Simulation summary

We ran r2SCAN meta-GGA on TlScSe2 (thallium scandium selenide) [R-3m, #166] and found that its enthalpy of formation is -1.5 eV atom⁻¹.
When Co2Si3P [P-4m2, #115] is calculated with r2SCAN meta-GGA, the enthalpy of formation is -0.4 eV atom⁻¹.
We ran r2SCAN meta-GGA on indium trihydroxide [R-3, #148] and found that its enthalpy of formation is -1.4 eV atom⁻¹. Measurements on In(OH)3 (Im-3) find a formation enthalpy of -895 kJ/mol (298 K).
When intermetallic TcPt2 [P-3m1, #164] is calculated with optB86b-vdW, the enthalpy of formation is -0.1 eV atom⁻¹.
We ran HSE06 hybrid DFT on CaBi2Mg2Si3O12 [I41/acd] and found that its enthalpy of formation is -2.5 eV atom⁻¹.
We ran r2SCAN meta-GGA on Li2CuVS4 (lithium copper vanadium sulfide) [P222, #16] and found that its enthalpy of formation is -1.1 eV atom⁻¹.
We ran r2SCAN+rVV10 on Rb3LiBr4 (rubidium lithium bromide) [P4/nmm, #129] and found that its enthalpy of formation is -1.9 eV atom⁻¹.
We ran optB86b-vdW on ReF4 [I4/mmm] and found that its enthalpy of formation is -1.9 eV atom⁻¹.
When RhAsTe [P2_13, #198] is calculated with r2SCAN meta-GGA, the enthalpy of formation is -0.6 eV atom⁻¹.
When NaSc2B2O2 [R-3m, #166] is calculated with r2SCAN meta-GGA, the enthalpy of formation is -2.1 eV atom⁻¹.
We ran r2SCAN meta-GGA on Nb3W [Cmme] and found that its enthalpy of formation is 0.0 eV atom⁻¹.
When PbPoSe3 [R3m] is calculated with r2SCAN+rVV10, the enthalpy of formation is -0.3 eV atom⁻¹.
When Y2Ag7O2Br7Cl2 [I4/mmm, #139] is calculated with r2SCAN meta-GGA, the enthalpy of formation is -1.3 eV atom⁻¹.
We ran HSE06 hybrid DFT on ZnInAl2As3Se [Pmm2, #25] and found that its enthalpy of formation is -0.6 eV atom⁻¹.
When γ-BIBO [P2_1/c, #14] is calculated with r2SCAN meta-GGA, the enthalpy of formation is -2.3 eV atom⁻¹.
When Ba8Pb2Sn3Sb3O24 [Pm-3m, #221] is calculated with r2SCAN meta-GGA, the enthalpy of formation is -2.3 eV atom⁻¹.
We ran HSE06 hybrid DFT on GeOF2 [Pna2_1, #33] and found that its enthalpy of formation is -2.2 eV atom⁻¹.
When TlGaO2 (thallium gallium oxide) [Ima2, #46] is calculated with r2SCAN+rVV10, the enthalpy of formation is -1.6 eV atom⁻¹.
We ran r2SCAN meta-GGA on CsHf2Zr4As4Te4 [P2/m] and found that its enthalpy of formation is -1.2 eV atom⁻¹.
When TbThSe2 (terbium thorium selenide) [R-3m, #166] is calculated with DFT (PBEsol), the enthalpy of formation is -1.7 eV atom⁻¹.
When KTh2Si6N11 [P4bm] is calculated with r2SCAN meta-GGA, the enthalpy of formation is -1.4 eV atom⁻¹.
We ran HSE06 hybrid DFT on MgInAsSe [Pmm2, #25] and found that its enthalpy of formation is -0.8 eV atom⁻¹.
When (SOF3)(BF4) [P3m1, #156] is calculated with rev-vdW-DF2, the enthalpy of formation is -2.0 eV atom⁻¹.
We ran r2SCAN meta-GGA on intermetallic MnCu7 [C2/m, #12] and found that its enthalpy of formation is 0.0 eV atom⁻¹.
We ran r2SCAN meta-GGA on Li2MgZnAs2 (lithium magnesium zinc arsenide) [P-4m2, #115] and found that its enthalpy of formation is -0.7 eV atom⁻¹.
We ran r2SCAN meta-GGA on Ca3SnBr3 (calcium tin bromide) [Pm-3m, #221] and found that its enthalpy of formation is -1.6 eV atom⁻¹.
We ran DFT (PBEsol) on LiNi2P2 (lithium nickel phosphide) [I4/mmm, #139] and found that its enthalpy of formation is -0.7 eV atom⁻¹.
When Sc2BiSe [P63/mmc] is calculated with r2SCAN meta-GGA, the enthalpy of formation is -1.3 eV atom⁻¹.
When HgZnSb2 [P21/c] is calculated with r2SCAN meta-GGA, the enthalpy of formation is 0.0 eV atom⁻¹.
We ran r2SCAN+rVV10 on Ir2Te5 (iridium telluride) [P1, #1] and found that its enthalpy of formation is -0.3 eV atom⁻¹.
We ran r2SCAN meta-GGA on Re4Al7Ge (rhenium aluminum germanide) [P4mm, #99] and found that its enthalpy of formation is -0.3 eV atom⁻¹.
When GdAu3O6 (gadolinium gold oxide) [R-3, #148] is calculated with r2SCAN meta-GGA, the enthalpy of formation is -1.0 eV atom⁻¹.